[MS-PBEl] PtNi2Si in I-4m2: mean atomic volume = 11.8 Å³/atom
[r²SCAN] Ta₂NbRe₄ in C2/m, #12: mean atomic volume = 16.0 Å³/atom